Computed values

Task: estimate the r2SCAN meta-GGA result for Sc3RuIn3Sn2 (P-62m).
Answer: nearest neighbours (Ru–In) 2.75 Å, nearest neighbours (Sc–Ru) 2.81 Å and nearest neighbours (In–Sn) 2.87 Å

Q: What does r2SCAN meta-GGA give for Pt4Cu2Ga (P1)?
A: The nearest neighbours (Pt–Cu) is 2.57 Å, the nearest neighbours (Cu–Cu) is 2.59 Å and the nearest neighbours (Pt–Ga) is 2.59 Å.

Q: What does r2SCAN meta-GGA give for SrSeO4 (I4_1/amd)?
A: The nearest neighbours (Se–O) is 1.64 Å and the nearest neighbours (Sr–O) is 2.53 Å.

Q: What does r²SCAN+rVV10 give for Rb2KTlCl6 (P2_1/c)?
A: The nearest neighbours (Tl–Cl) is 2.59 Å, the nearest neighbours (K–Cl) is 2.99 Å and the nearest neighbours (Rb–Cl) is 3.26 Å.

Q: What does r2SCAN meta-GGA give for MnNi2PdN (P4/mmm)?
A: The nearest neighbours (Ni–N) is 1.89 Å, the nearest neighbours (Mn–N) is 1.97 Å and the nearest neighbours (Mn–Pd) is 2.68 Å.

Task: estimate the r2SCAN meta-GGA result for antiperovskite Mn3PdN.
Answer: nearest neighbours (Mn–N) 1.99 Å and nearest neighbours (Mn–Pd) 2.81 Å

Task: estimate the r²SCAN+rVV10 result for C12H16N6NiO2S2 (P-1).
Answer: nearest neighbours (O–H) 0.98 Å, nearest neighbours (C–H) 1.08 Å, nearest neighbours (C–N) 1.17 Å, nearest neighbours (C–S) 1.63 Å and nearest neighbours (Ni–N) 2.01 Å

Task: estimate the r2SCAN meta-GGA result for Sc4CoCu (P4/mmm).
Answer: nearest neighbours (Sc–Co) 2.72 Å and nearest neighbours (Sc–Cu) 2.77 Å

Q: What does r2SCAN meta-GGA give for Ba2PtO4 (I4_1/acd)?
A: The nearest neighbours (Pt–O) is 2.04 Å and the nearest neighbours (Ba–O) is 2.60 Å.

Task: estimate the r²SCAN+rVV10 result for Ti(IO3)2F2 (P2_1).
Answer: nearest neighbours (I–O) 1.81 Å and nearest neighbours (Ti–F) 1.85 Å

Q: What does r²SCAN+rVV10 give for C20H14OS (P2_1/m)?
A: The nearest neighbours (C–H) is 1.08 Å, the nearest neighbours (C–O) is 1.24 Å, the nearest neighbours (C–C) is 1.36 Å and the nearest neighbours (C–S) is 1.71 Å.

Task: estimate the r²SCAN+rVV10 result for RbPbIBr2 (P4/mbm).
Answer: nearest neighbours (Pb–Br) 2.98 Å, nearest neighbours (Pb–I) 3.16 Å and nearest neighbours (Rb–Br) 3.68 Å